polar orthorhombic (Pca21) Hf0.5Zr0.5O2 with Y on 3.12% of the cation sites and P on 3.12% of the cation sites (stress-free, one quasi-random Hf15Zr15YPO64 cell) was studied in DFT (PBEsol), where its average clamped static dielectric constant equals 24.5, its long-axis (a) static dielectric constant, strain-clamped equals 21.3, its static relative permittivity εr along the b axis at constant strain equals 26.2 and its polar-axis (c) static dielectric constant, strain-clamped equals 26.1. HfO₂, tetragonal, S.G. P42/nmc, cation sites 6.25% Y and 3.12% Mo (stress-free, one quasi-random Hf29Y2MoO64 cell) was studied in DFT (r2SCAN) (remark: the same calculation in r2SCAN+rVV10 missed its lab check; the tetragonal cell is distorted, and is tetragonal only on average; the cell is held, and may deform if free; functionals disagree widely), where its average clamped static dielectric constant equals 46.2, its lowest principal static dielectric constant at constant strain equals 20.3, its middle eigenvalue of the static dielectric tensor at fixed strain equals 50.8 and its largest principal static dielectric constant at fixed strain equals 67.6. Within DFT (PBEsol), t-ZrO₂:Al (P42/nmc) with 12.5% Al on the cation sublattice and 3.12% charge-compensating V_O on the O sublattice (clamped to the polar phase's (001) plane at +2% biaxial strain, in its own lowest orientation, one quasi-random Zr28Al4O62 cell) (remark: the same calculation in r2SCAN+rVV10 missed its lab check; the tetragonal cell is distorted, and is tetragonal only on average) is found to have an average clamped static dielectric constant of 29.2, a clamped out-of-plane static dielectric constant with the c axis lying in the film plane of 30.7, a lowest principal static dielectric constant at constant strain of 19.5, a middle eigenvalue of the static dielectric tensor at fixed strain of 30.8 and a largest principal static dielectric constant at fixed strain of 37.5.